Simulation summary

Q: What does r2SCAN-L give for NaCl-type hafnium carbide?
A: The density of states within about 0.4 eV of the Fermi level is 0.129 states/eV per atom.

Q: What does optB88-vdW give for a Lu-for-La substitution in LaCuCoP$_{2}$ (I$\bar{4}$m2) (substituted fraction x = 1/5)?
A: The density of states within about 0.4 eV of the Fermi level is 0.515 states/eV per atom.

Q: What does HSE06 give for the neutral Mg vacancy in CaMg$_{6}$Y$_{2}$ (P$\bar{3}$1m) (54-atom supercell)?
A: The density of states within about 0.4 eV of the Fermi level is 0.701 states/eV per atom.

Task: estimate the PBEsol result for the neutral Ir self-interstitial in Sr$_{2}$IrPt$_{3}$Al$_{4}$ (P$\bar{4}$m2) (30-atom supercell) (remark: doubtful: a label or description may not fit the structure that was computed).
Answer: density of states within about 0.4 eV of the Fermi level 0.425 states/eV per atom

Task: estimate the PBEsol result for the neutral W vacancy (site 1 of 2) in TaWMoP$_{3}$ (Pmm2) (48-atom supercell).
Answer: density of states within about 0.4 eV of the Fermi level 0.345 states/eV per atom

Task: estimate the OFR2 result for Zr3Re8Al (P3m1).
Answer: density of states within about 0.4 eV of the Fermi level 0.750 states/eV per atom

Q: What does PBEsol give for the neutral Y vacancy (site 4 of 4) in Y$_{8}$C$_{4}$Bi (C2/m) (26-atom supercell)?
A: The density of states within about 0.4 eV of the Fermi level is 0.659 states/eV per atom.

Task: estimate the WC result for ZrVCu$_{2}$Ga$_{4}$ (P4mm).
Answer: density of states within about 0.4 eV of the Fermi level 0.567 states/eV per atom